Computed values

Crystal & Space group & System & Method & WF [eV] \\
\hline
Fe2YB2(105) & I4/mmm, No. 139 & - & r2SCAN & 3.07 \\
Y2Cr2C3 & C2/m & (201) surface & r2SCAN & 3.22 \\
CuAlW2N4 & Pnnm & (010) surface & r2SCAN & 4.05 \\
V7LiAs8(11-1) & C2/m, No. 12 & - & r2SCAN & 4.57 \\